monoclinic FePO4 by HSE06 (on a learned potential's structures, which DFT didn't relax again where its forces were small, with any size correction from that potential's own relaxations, and in HSE06's lattice) => HSE06 diffusion barrier for interstitial copper along the most favourable path 0.366 eV
CrVO4-type InVO4 by HSE06 (on a learned potential's structures, which DFT didn't relax again where its forces were small, with any size correction from that potential's own relaxations, and in HSE06's lattice) => HSE06 diffusion barrier for interstitial copper along the most favourable path 1.402 eV
Ca2 In2 O5 [#62] by HSE06 (on a learned potential's structures, which DFT didn't relax again where its forces were small, with any size correction from that potential's own relaxations, and in HSE06's lattice) => HSE06 diffusion barrier for interstitial copper along the most favourable path 0.789 eV
double perovskite Ba2NiMoO6 [#225] by a search for hops corrected in HSE06 (with a learned potential, which alone relaxed some or all structures) => HSE06 diffusion barrier for interstitial copper along the most favourable path 0.107 eV
Hf2 O6 Ti1 [#12] by a search for hops corrected in HSE06 (with a learned potential, which alone relaxed some or all structures) (remark: here with no correction for the supercell's size) => HSE06 diffusion barrier for interstitial copper along the most favourable path 0.7 eV
orthorhombic SrZrO3 [#62] by a search for hops corrected in HSE06 (with a learned potential, which alone relaxed some or all structures) (remark: here with no correction for the supercell's size) => HSE06 diffusion barrier for interstitial copper along the most favourable path 0.8 eV
metamunirite (NaVO3) by a search for hops corrected in HSE06 (with a learned potential, which alone relaxed some or all structures) => HSE06 diffusion barrier for interstitial copper along the most favourable path 0.09 eV
ferroelectric LiTaO3 [#161] by a search for hops corrected in HSE06 (with a learned potential, which alone relaxed some or all structures) (remark: here with no correction for the supercell's size) => HSE06 diffusion barrier for interstitial copper along the most favourable path 0.989 eV
α-NiMoO4 by a search for hops corrected in HSE06 (with a learned potential, which alone relaxed some or all structures) => HSE06 diffusion barrier for interstitial copper along the most favourable path 0.505 eV
Bi1 Ga1 O3 [#161], ion: Cu, by: interstitial, directions: 1 by HSE06 (on a learned potential's structures, which DFT didn't relax again where its forces were small, with any size correction from that potential's own relaxations, and in HSE06's lattice) => HSE06 diffusion barrier for interstitial copper along the most favourable path 0.886 eV
Mo1 O6 Sc2 [#136] by a search for hops corrected in HSE06 (with a learned potential, which alone relaxed some or all structures) => HSE06 diffusion barrier for interstitial copper along the most favourable path 0.361 eV
Ge1 O6 Si2 [#15] by HSE06 (on a learned potential's structures, which DFT didn't relax again where its forces were small, with any size correction from that potential's own relaxations, and in HSE06's lattice) => HSE06 diffusion barrier for interstitial copper along the most favourable path 0.401 eV
Al4SiC4 [P63mc] by a search for hops corrected in HSE06 (with a learned potential, which alone relaxed some or all structures) (remark: here with no correction for the supercell's size) => HSE06 diffusion barrier for interstitial copper along the most favourable path 0.713 eV
O4 Ta1 Tb1 [#13] by HSE06 (on a learned potential's structures, which DFT didn't relax again where its forces were small, with any size correction from that potential's own relaxations, and in HSE06's lattice) => HSE06 diffusion barrier for interstitial copper along the most favourable path 0.617 eV
F1 Ga1 O1 [#92] by HSE06 (on a learned potential's structures, which DFT didn't relax again where its forces were small, with any size correction from that potential's own relaxations, and in HSE06's lattice) => HSE06 diffusion barrier for interstitial copper along the most favourable path 0.057 eV
O5 Sc2 Ti1 [#36] by a search for hops corrected in HSE06 (with a learned potential, which alone relaxed some or all structures) => HSE06 diffusion barrier for interstitial copper along the most favourable path 0.781 eV
Ba2 Hf1 O4 [#139] by HSE06 (on a learned potential's structures, which DFT didn't relax again where its forces were small, with any size correction from that potential's own relaxations, and in HSE06's lattice) (remark: here with no correction for the supercell's size) => HSE06 diffusion barrier for interstitial copper along the most favourable path 0.626 eV
Ni1 O6 Sr2 W1 [#87] by a search for hops corrected in HSE06 (with a learned potential, which alone relaxed some or all structures) => HSE06 diffusion barrier for interstitial copper along the most favourable path 0.622 eV
Ge1 O4 Si1 [#82] by HSE06 (on a learned potential's structures, which DFT didn't relax again where its forces were small, with any size correction from that potential's own relaxations, and in HSE06's lattice) => HSE06 diffusion barrier for interstitial copper along the most favourable path 0.195 eV
sodalite-type Ca4Al6O13, ion: Cu, by: interstitial, directions: 1 by a search for hops corrected in HSE06 (with a learned potential, which alone relaxed some or all structures) => HSE06 diffusion barrier for interstitial copper along the most favourable path 1.54 eV
Al2 O5 V1 [#63] by HSE06 (on a learned potential's structures, which DFT didn't relax again where its forces were small, with any size correction from that potential's own relaxations, and in HSE06's lattice) => HSE06 diffusion barrier for interstitial copper along the most favourable path 1.232 eV
Ge1 O8 Ti3 [#65], ion: Cu, by: interstitial, directions: 1 by a search for hops corrected in HSE06 (with a learned potential, which alone relaxed some or all structures) (remark: here with no correction for the supercell's size) => HSE06 diffusion barrier for interstitial copper along the most favourable path 0.449 eV
Cd1 N2 Si1 [#33] by a search for hops corrected in HSE06 (with a learned potential, which alone relaxed some or all structures) (remark: here with no correction for the supercell's size) => HSE06 diffusion barrier for interstitial copper along the most favourable path 0.721 eV
Ir1 La6 O12 [#148] by a search for hops corrected in HSE06 (with a learned potential, which alone relaxed some or all structures) => HSE06 diffusion barrier for interstitial copper along the most favourable path 1.542 eV
double perovskite Sr2LaBiO6 by HSE06 (on a learned potential's structures, which DFT didn't relax again where its forces were small, with any size correction from that potential's own relaxations, and in HSE06's lattice) => HSE06 diffusion barrier for interstitial copper along the most favourable path 0.797 eV
Ca1 Fe1 La1 O6 Sn1 [#7] by HSE06 (on a learned potential's structures, which DFT didn't relax again where its forces were small, with any size correction from that potential's own relaxations, and in HSE06's lattice) => HSE06 diffusion barrier for interstitial copper along the most favourable path 0.879 eV
Nb2 O6 Sr1 [#15] by HSE06 (on a learned potential's structures, which DFT didn't relax again where its forces were small, with any size correction from that potential's own relaxations, and in HSE06's lattice) => HSE06 diffusion barrier for interstitial copper along the most favourable path 0.632 eV
Ca2Ta2O7 [Fd-3m] by HSE06 (on a learned potential's structures, which DFT didn't relax again where its forces were small, with any size correction from that potential's own relaxations, and in HSE06's lattice) => HSE06 diffusion barrier for interstitial copper along the most favourable path 1.973 eV
O5 V1 Y2 [#62], ion: Cu, by: interstitial, directions: 1 by HSE06 (on a learned potential's structures, which DFT didn't relax again where its forces were small, with any size correction from that potential's own relaxations, and in HSE06's lattice) => HSE06 diffusion barrier for interstitial copper along the most favourable path 0.098 eV
Cr1 O6 Sb1 Sn1 [#102] by HSE06 (on a learned potential's structures, which DFT didn't relax again where its forces were small, with any size correction from that potential's own relaxations, and in HSE06's lattice) => HSE06 diffusion barrier for interstitial copper along the most favourable path 0.65 eV
orthorhombic LaFeO3 by HSE06 (on a learned potential's structures, which DFT didn't relax again where its forces were small, with any size correction from that potential's own relaxations, and in HSE06's lattice) => HSE06 diffusion barrier for interstitial copper along the most favourable path 0.517 eV
wolframite InTaO4 [P2/c] by a search for hops corrected in HSE06 (with a learned potential, which alone relaxed some or all structures) => HSE06 diffusion barrier for interstitial copper along the most favourable path 0.424 eV